Crystal	System	Theory	Remark	Smallest bonded Ti–N distance [Å]	Longest Ti–N bond length [Å]	Ti–C(ads) bond length [Å]
bare, unpassivated (100) TiN	surface Ti atom (bonded to 5 N, and to C of the adsorbate; 0.1 Å above the adsorbate-free surface's top heavy atom; one of 2 alike) beside the adsorbed product of the step AlMe2* → AlMe* + Me* (earlier: AlMe3 monomer dissociates at its bond to Me), coverage 0.86 × 10¹⁴ cm⁻²	r2SCAN+rVV10	the program warned about the relaxation's electronic state; the product may have lower forms	2.11	2.28	2.15